First-principles data

GaN, calcium-phosphorus pair (Ca_Ga–P_N), most stable configuration of each charge state / HSE (remark: its two charges lie on unlike sites or axes; a charge isn't stable at this strain; not checked against measurements) / defect level E(+1/0) − Ev, (001) biaxial strain of -2%: 1.546 eV / ε(+1/0) − E_VBM for the lowest-energy orientation under [100] uniaxial stress at -1% strain: 1.225 eV